At the DFT (r2SCAN) level, Ga2CaSe2S2 in Cccm shows a mean atomic volume of 23.9 Å³/atom.

According to DFT-PBEsol, Ni2ThSi2 in I4/mmm has a ρ(300 K) of 17.2 micro-ohm cm.

According to DFT (r2SCAN), InPd4LiGe in P4/mmm has a minimum eigenvalue of the electron-phonon resistivity tensor ρ_e-ph at 300 K of 4.70 micro-ohm cm, a resistivity anisotropy ρ_max/ρ_min of 2.07, a r2SCAN electron-phonon resistivity at 77 K in the Ziman approximation of 1.26 micro-ohm cm, a temperature coefficient of resistivity (TCR) due to electron-phonon scattering at 300 K, calculated with r2SCAN of 0.36 % per K, a r2SCAN Drude scattering time τ at 300 K of 23.1 fs and a plasma energy ħω_p (r2SCAN) of 5.44 eV.

At the a learned potential, harmonic, on a structure that the potential relaxed and DFT didn't level, NaAgTe6 in Pm-3m shows a lowest Γ-point optical phonon frequency from a machine-learned potential (negative if imaginary) of 39 cm^-1, a highest zone-centre mode wavenumber from an ML force field neglecting LO/TO splitting of 199 cm^-1, a MLIP-predicted frequency of the softest cell-doubling mode (negative for an unstable mode) of 18 cm^-1, a frequency of the most unstable phonon mode with a machine-learned interatomic potential (negative, or 0 if all modes are stable) of -47 cm^-1 and a MLIP maximum phonon frequency of 200 cm^-1.